| compound | symmetry | method | ΘD (elastic) [K] |
|---|---|---|---|
| D022 VAl3 | I4/mmm | r²SCAN | 730.0 |
| rhombohedral NiPtZr₂Si₂ | R3m | r²SCAN | 402.0 |